DFT results

Al2BNP2 [Cm, No. 8] (on the lattice of Ga2BNP2) was studied in PBEsol (remark: without LO-TO splitting), where its top optical phonon equals 856 cm-1. Within r²SCAN, ZnCdSSe [Cm] (-1% biaxial strain in the (001) plane) is found to have a static permittivity of 9.2. Mg3BN3 [P4/mmm, No. 123] (+2% biaxial strain in the (001) plane) was studied in revPBE0, where its computed band gap equals 1.80 eV. In the lab, unstrained GeS (orthorhombic, Pnma) shows a hole mobility of 90 cm²/(V s). Within PBEsol on HSE06 bands+SOC, GeS [P3m1] (-1% biaxial strain in the (0001) plane) is found to have an electron mobility at 300 K (mean over directions) of 109.9 cm²/(V s), an electron mobility at 300 K (in the strained plane, on average) of 127.5 cm²/(V s), a hole mobility at 300 K (mean over directions) of 41.47 cm²/(V s), a hole mobility at 300 K (in the strained plane, on average) of 16.12 cm²/(V s) and a hole mobility at 300 K (normal to the strained plane) of 92.17 cm²/(V s).